Computed values

compound  symmetry  system  theory  result
Mg3ZnS4  Cmmm  neutral Zn vacancy, 32-atom cell  mBJ  maximum site-projected spin moment 0.223 Bohr magnetons
HfGeO4(1 0 0) surface  I-4m2  3.9 Å thick film  HSE06@PBE  electron affinity χ 4.37 eV